Simulation summary

We ran vdW-DF on rhombohedral BiCa2SbO6 [No. 148] and found that its electron band mass is 0.60 mₑ.

When Mg6SSe5 [C2/m] is calculated with r2SCAN meta-GGA (remark: doubtful), the electron band mass is 0.31 mₑ.

We ran DFT (PBEsol) on rhombohedral MgCa2N6C6O6 [No. 148] (remark: doubtful) and found that its electron band mass is 2.05 mₑ.

When Mg2Hg3Zn3Te8 [P3m1] is calculated with HSE06 hybrid DFT, the electron band mass is 0.09 mₑ.

When Cu3PS4 [I-42m] is calculated with DFT (PBEsol), the electron band mass is 0.52 mₑ.

We ran PBEsol+SOC on Mg5VO6 [C2/m] and found that its electron band mass is 0.35 mₑ.

We ran SOGGA on Mg2Zn5Te7 [R3m] and found that its electron band mass is 0.11 mₑ.

We ran DFT (PBEsol) on TiSiO4 [I-4] (remark: doubtful) and found that its electron band mass is 3.62 mₑ.

We ran DFT (PBEsol) on rhombohedral AuRbF6 [No. 148] (remark: doubtful) and found that its electron band mass is 4.44 mₑ.

When monoclinic CuMgAgSe2 [No. 13] is calculated with DFT (PBEsol), the electron band mass is 0.31 mₑ.

When orthorhombic ordered Cd0.75Zn0.25S0.5Te0.5 [No. 25] is calculated with PBEsol+D3(BJ), the electron band mass is 0.07 mₑ.

We ran r2SCAN+D3(BJ) on monoclinic RhClI2 [No. 12] and found that its electron band mass is 1.08 mₑ.